Q: What does PBEsol ΔSCF on r2SCAN+rVV10 geometries give for a C atom (bonded to H and 2 N) of intact adsorbed imidazole on dehydrated amorphous SiO₂ with strained, exposed Si sites and 1.4 free OH/nm² (0.69 nm⁻² coverage) (remark: not checked against measurements; one small patch, and a learned potential made the glass; the surface is metastable, as it has a lower form)?
A: The core-level C 1s binding-energy shift (relative to C bonded to H and 2 N in gaseous imidazole) is 1.73 eV.